First-principles data

LAK on r2SCAN geometries gives an O atom (bonded to 3 Ga; 3.01 Å from the defect) at an O vacancy (charge +2; the missing O was bonded to 1 Ga and 2 Zn; nearest metals Zn at 2.4 Å, Zn at 2.6 Å, Ga at 2.8 Å, Ga at 3.4 Å and Ga at 3.4 Å) in amorphous 1:3:2 indium-gallium-zinc oxide (remark: such values missed their lab check; a learned potential made the glass) a C_Q (e²qQ/h) of ¹⁷O of 5.74 MHz.